First-principles data

According to LAK on r2SCAN geometries, 4H-SiC (P63mc) with Al on 2.08% of the C sites (1.0×10²¹ cm⁻³) (periodic array of neutral dopants, site beside 4 Si (hexagonal), at the undoped r2SCAN lattice, site symmetry 3m, no spin-orbit coupling) (remark: not checked against measurements; another form is close in energy, and other methods may prefer it; the valence band edge is ill-defined) has a calculated mean energy of the majority-spin in-gap impurity band above the valence band maximum of 0.87 eV, a calculated lowest energy of the dopant-induced majority-spin band in the gap, referenced to the top of the valence band of 0.78 eV, a calculated highest energy of the dopant-induced gap band in the majority spin channel with respect to the VBM of 0.96 eV, a fractional occupancy f of the majority-spin impurity band within the gap of 100 %, an Al-projected weight of the in-gap impurity band (majority spin) of 20 % and a proportion of the impurity-induced majority-spin gap states on the aluminum atom's nearest neighbours of 30 %.

According to r2SCAN+rVV10, a gain peak (mostly the scissor of NH2 bonded to two Ru) in the infrared difference spectrum (after less before, reacting groups only, field normal to the surface, 20 cm-1 line width) of the step NH3 → NH2* + H* (NH3 dissociates at a bond to H) on bare Ru(0001) surface (1.0 nm² surface cell) (remark: such values missed their lab check in r2SCAN+rVV10; the product may have lower forms) has a harmonic vibrational frequency of 1551 cm^-1.

According to RPBE//r2SCAN+rVV10, the reaction BCl3(g) + H* → BCl2* + HCl(g) (exchange with a surface group; the two bonds swap partners) at a surface Si atom on H-covered Si(110) (1.25 nm² cell) (remark: not checked against measurements) has an energy of adsorption before reaction, with negative values for bound states of 0.15 eV, an energy change on going from the separated reactants to the separated products of 1.14 eV, an E(adsorbed products) − E(separated reactants), before desorption of 1.18 eV and a desorption energy of the gaseous product of -0.04 eV.

At the DFT-r2SCAN level, the Cu_Mo defect in hexagonal Mo1 P1 (P-6m2) shows a net Bader charge of copper of 0.42 e, a Cu site moment, m(Cu) of 0.0 μB, a defect relaxation volume of 0.6 Å³, a shortest copper-phosphorus distance of 2.46 Å and a shortest copper-molybdenum distance of 3.16 Å.

According to HSE06 on r2SCAN geometries, an In atom (bonded to 5 O; to 6 O without the defect; 2.67 Å from the defect) at an O vacancy (charge +2; the missing O was bonded to 3 In and 1 Ga; nearest metals In at 2.2 Å, Ga at 2.2 Å, In at 2.4 Å, In at 2.7 Å and Zn at 3.0 Å) in amorphous In-Ga-Zn oxide (In:Ga:Zn = 4:1:1) (remark: such values missed their lab check, which had only other elements; a learned potential made the glass; includes a lasting rearrangement of the glass) has a ¹¹⁵In quadrupole coupling C_Q (eQV_zz/h) of -228 MHz.

At the DFT (LDA) level, Mn-doped monoclinic HfO2 (P21/c) with Mn on 3.12% of cation sites and charge-compensating vacancies on 1.56% of O sites (no applied stress, one SQS realization with cell contents Hf31MnO63) (remark: not checked against measurements) shows an energy referenced to the polar Pca21 structure of -48.6 meV per formula unit.

According to r2SCAN+rVV10//rev-vdW-DF2, the elementary step CH3NH* + * → CH3* + NH* on Mo(321) (remark: the same calculation in rev-vdW-DF2 missed its lab check) has a barrier height from the adsorbed reactant to the transition state of 1.61 eV.

According to DFT-PBEsol, W at the coincidence interface of Mo(110) with TiN(001) (one solute atom per 0.84 nm², matched at 12:10 surface cells, rotated by 26.2°, TiN strained by -1.9% and -4.1%) (remark: the same calculation in r2SCAN missed its lab check; an idealized interface, with no sites tried inside the TiN; the fracture surfaces are metastable) has a free-surface minus interface segregation energy per solute atom (Rice-Wang, negative = embrittling), with the solute on the TiN fracture surface of 5.56 eV.

According to r2SCAN + T-matrix and Boltzmann transport, In on Ge's site in zinc-blende GeSi (F-43m) (ordered model, charge -1, no free-carrier scattering, 1e20 defects/cm³) (remark: this method missed its lab check on dopants that give free carriers; the real, disordered material conducts heat much less well) has a phonon thermal conductivity kph at room temperature for a Casimir length of 20 nm of 8.18 W/(m K), a phonon thermal conductivity kph at room temperature for a Casimir length of 100 nm of 17.4 W/(m K) and a phonon thermal conductivity kph at room temperature for a Casimir length of 1000 nm of 33.5 W/(m K).

At the r2SCAN + harmonic transition-state theory level, an O-vacancy center near the dielectric/semiconductor interface of HfO2/SiO2/s-Si0.75Ge0.25(001) (strained to Si) (1.2 Å into the amorphous SiO2 from interface 1, the upper (001) face of Si0.75Ge0.25 against SiO2, total charge 0, reaction: Si-Si + H2 → Si-H + H-Si) (remark: one path at one site in one model; only H's modes are counted; no tunnelling; not checked against measurements) shows a factor by which the forward reaction is faster with hydrogen than with deuterium at 125 °C of 2.5, a factor by which the forward reaction is faster with hydrogen than with deuterium at 400 °C of 2.1, a hydrogen-to-deuterium isotope effect on the backward reaction rate at 125 °C of 2.9 and a hydrogen-to-deuterium isotope effect on the backward reaction rate at 400 °C of 2.0.

At the transition-state theory on HSE06-D3(BJ)//r2SCAN+rVV10 (no better than guessing on published processes) level, the initial uptake of WF6 with no inhibitor on native copper oxide, modeled as Cu2O(100) with 5.6 bridging OH groups per nm², versus amorphous SiO2 with 4.1 OH groups per nm² (at 10 Pa precursor) (remark: r2SCAN+rVV10 missed its lab check on sticking probabilities; first steps on ideal surfaces, not a film's selectivity; one patch of a glass that a learned potential made; the slab has a lower form; this approach missed its lab check on selectivity) shows a log₁₀(r(oxidised Cu)/r(SiO2)), T = 250 °C of 1.3, a log₁₀(r(oxidised Cu)/r(SiO2)), T = 400 °C of 1.2 and a log₁₀(r(oxidised Cu)/r(SiO2)), T = 550 °C of 1.2.

According to DFT-r2SCAN, SnS-structured SnS in the monolayer limit (at +2% strain along the armchair axis with the other axis held, in a form with no polar shift, on the polar form's lattice) (remark: not checked against measurements) has an E − E_polar of 307.55 meV per 4-atom cell.

At the ωB97M-V//ωB97X-D3(BJ) level, the gas-phase ion-pair formation e⁻ + Ta(OEt) → Ta⁺ + OEt⁻ + e⁻ (remark: not checked against measurements; an atom's spin-orbit lowering may be too small) shows a thermodynamic threshold energy at 0 K of 10.38 eV.

At the CCSD(T)//ωB97X-D3(BJ) level, gaseous TaMeCl3 (name: trichloro(methyl)tantalum) (remark: not checked against measurements; a ground state's spin is unsure) shows an adiabatic electron affinity EA_ad of 1.40 eV and an anion vertical detachment energy of 1.78 eV.

According to ωB97M-V/SMD//B3LYP-D4, the second transition state in the aqueous oxidation of the Si-Si bond of Si(SiH3)F2-SiH3 (a cluster model of silicon) by H2O2 with NH3 (3 further explicit waters, etchant at 1 mol/L, its parts already together, multistep oxidation; at this point: Si-O forms, Si-Si breaks and O-O breaks) has a WBI(Si–Si_leaving) of 0.67, an IAO charge on the central Si atom of 1.30 e and a q_IAO(leaving Si) of 0.27 e.

According to scalar-relativistic r2SCAN, an isolated Ag⁰–Os⁰ atom pair (vs. Ecm, classical scattering on the repulsive part of V(r), lowest state found) (remark: not checked against measurements) has a momentum-transfer cross section at 100 eV of 5.20 Å², a momentum-transfer cross section at 300 eV of 3.42 Å², a momentum-transfer cross section at 1000 eV of 2.03 Å² and a momentum-transfer cross section at 3000 eV of 1.15 Å².

According to rev-vdW-DF2//r2SCAN+rVV10, OH adsorbed on bare anatase TiO2(101) (coverage 0.86 per nm², intact) (remark: not checked against measurements) has an adsorption energy E_ads (negative = exothermic) of -1.00 eV.

According to PBE0-D3(BJ)//ωB97X-D3(BJ), the formation of the CoF⁺/Cl⁻ ion pair in electron collisions with free CoFCl molecules (remark: not checked against measurements) has a thermodynamic threshold energy at 0 K of 9.48 eV.

At the CCSD(T)//ωB97X-D3(BJ) level, the gas-phase reaction e + GaBr → Br⁺ + Ga + 2e (remark: not checked against measurements) shows a thermodynamic threshold energy at 0 K of 15.79 eV.

At the ωB97X-D3(BJ) level, the transition state of the gas-phase abstraction AlH(CH3)2 + NH2 → AlH(CH2)(CH3) + NH3 (doublet path) shows a length of the C-H bond being cleaved of 1.35 Å, a bond order (Mayer) of the C–H bond undergoing cleavage of 0.52, a forming N–H bond length of 1.41 Å and a Mayer bond order of the forming N-H bond of 0.35.

At the DFT-PBEsol level, cubic Co1 Si2 (Fm-3m) (fluorite structure, [100] tension at a constant hydrostatic pressure of 4 GPa, other stress components relaxed, stress and strain relative to the hydrostatic state) (remark: past the first instability in r2SCAN) shows a true tensile stress at 60% strain of 45.3 GPa, a true tensile stress at 62.5% strain of 45.2 GPa, a true tensile stress at 65% strain of 45.0 GPa, a true tensile stress at 67.5% strain of 44.7 GPa and a true tensile stress at 70% strain of 44.3 GPa.

At the r2SCAN-D4//ωB97X-D3(BJ) level, the gas-phase dissociative electron attachment e⁻ + OEt → HCHO + CH3⁻ (parent molecule: ethoxyl radical) (remark: not checked against measurements; a structure keeps a stray imaginary mode) shows a thermodynamic threshold energy at 0 K of 0.75 eV.

According to r2SCAN-D4//PBE0-D3(BJ), the gas-phase reaction Al(dmap)I2 → Al(CH3N(CH2)CH2CH(CH3)O)I + HI (dmap: 1-dimethylamino-2-propoxide) (remark: not checked against measurements) has a 298 K enthalpy of reaction of 274.2 kJ/mol.

At the r2SCAN+rVV10 level, layered hexagonal (held flat) AlN with Sc on 16.7% of the cation sites (clamped to the wurtzite phase's (0001) plane at -1% biaxial strain, one quasi-random Al40Sc8N48 cell) shows an effective coordination number of aluminum of 3.3, a mean interatomic distance from Al to its bonded neighbors of 1.811 Å, an effective coordination number of scandium of 4.2, a mean interatomic distance from Sc to its bonded neighbors of 2.008 Å, an effective coordination number of nitrogen of 3.3 and a mean interatomic distance from N to its bonded neighbors of 1.832 Å.

According to DFT-r2SCAN, an O atom (bonded to 1 In and 3 Zn at 1.95 to 2.22 Å) in amorphous In-Ga-Zn oxide (In:Ga:Zn = 2:1:2) (defect-free, quenched sample 3) (remark: such values missed their lab check; a learned potential made the glass) has a ¹⁷O quadrupolar coupling constant C_Q of -3.59 MHz and an EFG asymmetry parameter η of 0.62.

According to DFT-HSE06, the C_N–Vac_O center in orthorhombic N2 O1 Si2 (Cmc21) (charge +2, spin 1/2, about C1 symmetry, nucleus: N with 3 Si at 1.71 to 1.74 Å, 2.84 Å from the atom with the most spin) has a p-projected spin magnetization within the atom's PAW sphere of 0.020 electrons.

At the r2SCAN on r2SCAN+rVV10 geometries level, an O atom (in C4H11O3Si; bonded to C and Si; accepting an H bond from O) of the adsorbed product of the step O-Si(OEt)3* + H2O → O-Si(OH)(OEt)2* + EtOH (earlier: Si(OEt)4 binds at O-H and loses OEt as EtOH) on amorphous SiO2 with 4.1 OH per nm² (coverage 0.69 per nm²) (remark: one small patch, and a learned potential made the glass; the surface is metastable, as it has a lower form; the product may have lower forms) shows a Bader charge on O in the ground state of -1.38 e, a Bader charge of O with the core hole (hole charge included) of -0.78 e and a Bader electron gain ΔN of the adsorbate in response to core ionization (overestimates the transferred charge) of 0.11.

At the PBEsol + Landauer transport level, substitutional Mo on Ti sites at the (011) twin boundary in C54 TiSi2 (3.53 solute atoms nm⁻², cell setting with a shortest and c longest) (remark: the same calculation in r2SCAN missed its lab check on pure metals' clean boundaries; the solute hardly binds there; the solute's site lies off the boundary plane; may not be converged) shows an additional specific resistance due to the solute of 0.622 fΩ m², a RA of 1.41 fΩ m², a mean probability of electron backscattering at the interface of 46.2 % and a Landauer–Büttiker conductance per unit area of 0.3287 ×10¹⁵ S/m².

According to r2SCAN+rVV10, the band of the bend of OH bonded to three Y (the lower in wavenumber of 2 such; 6 modes per cell) on hydroxylated bixbyite-type Y2O3(111) (3.1 bridging OH nm⁻²) (1.9 nm² surface cell) (remark: not checked against measurements) has an out-of-plane IR intensity per cell of 14 km/mol.

According to r2SCAN-D4//ωB97X-D3(BJ), gaseous CrCl4⁺ (doublet, cation of: chromium tetrachloride) has an electronic energy of the quartet relative to the doublet of 1.08 eV.

At the ωB97X-D3(BJ) level, the gas-phase protolysis CoCp(CO)2 + N2H4 → Co(NH2NH)(CO)2 + CpH shows a distance between the newly bonded Co and N atoms in the first product of 1.85 Å, a Mayer bond order between the newly bonded Co and N atoms in the first product of 1.31, a q_Hirshfeld(Co) in product 1 of -0.01 e, a distance between the newly bonded H and C atoms in the second product of 1.11 Å and a MBO of the newly formed H–C bond in product 2 of 0.92.

At the LAK on r2SCAN geometries level, an In atom (neighbours O at 2.09, 2.09, 2.10 and 2.19 Å; nearest metal Zn at 2.99 Å; 2.03 Å from the defect) with the most spin in its sphere at an O vacancy (charge +1; the missing O was bonded to 2 In and 2 Zn; nearest metals In at 2.0 Å, Zn at 2.1 Å, In at 2.2 Å, Zn at 2.9 Å and Zn at 3.5 Å) in a-In-Zn-O (cation ratio In:Zn = 1:2) (remark: not checked against measurements; a learned potential made the glass; it may ionize in a larger cell; the isotropic part lacks core polarization; this form is never the stable one in HSE06) shows an A_iso(¹¹⁵In) of 1192 MHz, a ¹¹⁵In A-tensor principal value (smallest by absolute value) of 1142 MHz, a ¹¹⁵In HFCC (intermediate-magnitude principal component) of 1143 MHz and a principal ¹¹⁵In hyperfine coupling constant of greatest magnitude of 1291 MHz.